Computed values

- Mn3O(SeO3)3 (C2/m): r²SCAN B0 45 GPa
- Cs4Ti3Cl10 (Cmce): r2SCAN+U B0 18 GPa